RPBE//rev-vdW-DF2 run on MoCl* → Mo* + Cl* on Si-precovered Mo(321) (16.2 Si/nm²), 1.11 nm² cell (remark: the surface itself rearranges; the layer rearranges into a higher form than its reference, and a lower one may exist) finished: reverse activation barrier from the separately adsorbed products = 0.37 eV
RPBE//rev-vdW-DF2 run on scission of surface-bound CHCHCHC into surface-bound CHCHC and CH on Ru(0001) predosed with O to 11.8 atoms/nm², 1.02 nm² cell (remark: the layer rearranges into a higher form than its reference, and a lower one may exist) finished: reverse activation barrier from the separately adsorbed products = 0.85 eV
RPBE//rev-vdW-DF2 run on dissociation of adsorbed HCl into adsorbed Cl and H on Ir(111) with 5.8 preadsorbed CO per nm², 1.03 nm² cell finished: reverse activation barrier from the separately adsorbed products = 0.83 eV
RPBE//rev-vdW-DF2 run on CH3C(O)CHC(CH2)O(ad) → CH3CCHC(CH2)O(ad) + O(ad) on Co/Si-terminated CoSi(100) precovered with 15.4 × 10¹⁴ Si atoms/cm², 1.17 nm² cell (remark: the surface itself rearranges; the layer rearranges into a higher form than its reference, and a lower one may exist) finished: reverse activation barrier from the separately adsorbed products = 1.87 eV, transition-state energy relative to that on the clean surface, both referenced to the gas phase = -0.78 eV
RPBE//rev-vdW-DF2 run on the reaction HCl* → Cl* + H* on Al/Sc-terminated Al3Sc(111) precovered with 8.6 Cl per nm², 1.16 nm² cell finished: reverse activation barrier from the separately adsorbed products = 1.49 eV, TS energy vs. gas-phase reactant = 0.87 eV
RPBE//rev-vdW-DF2 run on the reaction (Cp)* → cyclo[CCHCHCHCH]* + H* on Al/Ni-terminated NiAl(110) precovered with 12.8 Al per nm², 0.94 nm² cell finished: reverse activation barrier from the separately adsorbed products = 1.02 eV, transition-state energy relative to that on the clean surface, both referenced to the gas phase = 0.12 eV
RPBE//rev-vdW-DF2 run on Si2H6* dissociation into SiH3SiH2* and H* on the Si-terminated (112) surface of tetragonal MoSi2 with 7.3 preadsorbed O atoms per nm², 1.24 nm² cell (remark: the surface itself rearranges; the layer rearranges into a lower form than its reference; the layer has a lower arrangement that the search missed; counts from the reactant's rearranged layer; may include a further rebuilding of the surface; a lower path may have been missed) finished: reverse activation barrier from the separately adsorbed products = 1.34 eV
optB88-vdW//rev-vdW-DF2 run on reaction CuCl* → Cu* + Cl* on Al-terminated θ-CuAl2(001) precovered with 15.7 Al per nm², 1.46 nm² cell (remark: the same calculation in rev-vdW-DF2 missed its lab check on clean surfaces' barriers; the surface itself rearranges; an adsorbed state may be short-lived) finished: reverse activation barrier from the separately adsorbed products = 0.46 eV
optB88-vdW//rev-vdW-DF2 run on hydrogen transfer to the surface (SiH4* → SiH3* + H*) on Si-terminated C54-TiSi2(111) with an initial Ti adatom density of 17.6 nm⁻², 1.36 nm² cell (remark: the same calculation in rev-vdW-DF2 missed its lab check on clean surfaces' barriers; the program warned about an electronic state; an adsorbed state may be short-lived; the saddle is mainly another motion than the bond's breaking) finished: reverse activation barrier from the separately adsorbed products = 2.45 eV
optB88-vdW//rev-vdW-DF2 run on the reaction RhCl* → Rh* + Cl* on Rh(211) precovered with 7.5 O per nm², 1.07 nm² cell (remark: the same calculation in rev-vdW-DF2 missed its lab check on clean surfaces' barriers; the barrier may be far too high, as the path may not begin at the reactant's lowest pose; the surface itself rearranges; the layer rearranges into a higher form than its reference, and a lower one may exist) finished: reverse activation barrier from the separately adsorbed products = 0.30 eV, transition-state energy relative to that on the clean surface, both referenced to the gas phase = 1.07 eV
RPBE//rev-vdW-DF2 run on Co(CO)3(NO)* → Co(CO)3* + NO* on O-precovered, Si-terminated CoSi2(111) (2.7 O/nm²), 1.12 nm² cell (remark: the surface itself rearranges; DFT didn't follow the whole path) finished: reverse activation barrier from the separately adsorbed products = 2.32 eV, TS energy vs. gas-phase reactant = 1.31 eV
rev-vdW-DF2 run on the reaction RuF4* → RuF3* + F* on Al-terminated RuAl(100) precovered with 7.4 C per nm², 1.07 nm² cell (remark: this method missed its lab check on clean surfaces' barriers; the surface itself rearranges; the layer rearranges into a lower form than its reference; the layer has a lower arrangement that the search missed; the search may have missed a lower arrangement of the layer; further bonds break past the saddle) finished: reverse activation barrier from the separately adsorbed products = 0.70 eV